Calculated properties

InPt2YP (P4/nmm) (at 15 GPa) was studied in PBE, where its density of states within about 0.2 eV of the Fermi level equals 0.496 states/eV per atom.
VTiSi2 (Cmmm) (on the lattice of HfTiSi2) was studied in WC, where its density of states within about 0.2 eV of the Fermi level equals 0.863 states/eV per atom.
Within WC, SnAgCoMn (F-43m) (-1.6% uniaxial strain along [111]) is found to have a density of states within about 0.2 eV of the Fermi level of 0.793 states/eV per atom, a mean Fermi velocity of 3.716 10⁵ m/s, a spin polarisation near the Fermi level of -37.02 % and a largest spin moment on one atom of 3.385 μB.
TlMgAg4La2 (P4/mmm) was studied in PBE+D3, where its density of states within about 0.2 eV of the Fermi level equals 0.730 states/eV per atom.